Calculated properties

AuAgO2 in P21/c
functional: r²SCAN
r2SCAN electronic dielectric constant: 8.25

elpasolite AlLiK2F6
functional: r²SCAN
r2SCAN electronic dielectric constant: 2.03

hemimorphite (Zn4Si2O7(OH)2·H2O)
functional: r²SCAN
r2SCAN electronic dielectric constant: 2.68

Ba2OTe in P4/nmm
functional: r²SCAN
r2SCAN electronic dielectric constant: 4.83

Cd2SrO3 in Immm
functional: r²SCAN
r2SCAN electronic dielectric constant: 4.84

wurtzite AlN
functional: r²SCAN
r2SCAN electronic dielectric constant: 4.20
measured: electronic permittivity 4.6

gamma-CuI
functional: r²SCAN
r2SCAN electronic dielectric constant: 5.75
measured: electronic permittivity 5.5 (zincblende)

V3GaO9 in C2/c
functional: r²SCAN
r2SCAN electronic dielectric constant: 3.82

(C5H6N5)2Cl2·H2O in P2/c
functional: r²SCAN
r2SCAN electronic dielectric constant: 2.84

CeBaN2 in P63/mmc
functional: r²SCAN
r2SCAN electronic dielectric constant: 9.51

K2SiAs2 in Ibam
functional: r²SCAN
r2SCAN electronic dielectric constant: 5.59

ordered MgTe0.75Se0.25 in P-4m2
functional: r²SCAN
r2SCAN electronic dielectric constant: 4.83

HgLiKTe2 in I-4m2
functional: r²SCAN
r2SCAN electronic dielectric constant: 6.93

ZrCaGeO5 in P-1
functional: r²SCAN
r2SCAN electronic dielectric constant: 3.64

SrSiO3 in P-1
functional: r²SCAN
r2SCAN electronic dielectric constant: 2.73

Zn2SiO4-III
functional: r²SCAN
r2SCAN electronic dielectric constant: 3.00

In5As3S3 in Pmm2
functional: r²SCAN
r2SCAN electronic dielectric constant: 8.14

Ba2La2Se5 in Cmce
functional: r²SCAN
r2SCAN electronic dielectric constant: 6.48

ordered Cd0.2Zn0.8O in P3m1
functional: r²SCAN
r2SCAN electronic dielectric constant: 5.54

ordered CdSe0.25S0.75 in P-43m
functional: r²SCAN
r2SCAN electronic dielectric constant: 5.74

ZrLu2O5 in Cmcm
functional: r²SCAN
r2SCAN electronic dielectric constant: 3.70

orthorhombic MgGeN2
functional: r²SCAN
r2SCAN electronic dielectric constant: 4.63

VPrO4 in I41/amd
functional: r²SCAN
r2SCAN electronic dielectric constant: 3.89

Ag3RbTe2 in C2/m
functional: r²SCAN
r2SCAN electronic dielectric constant: 7.95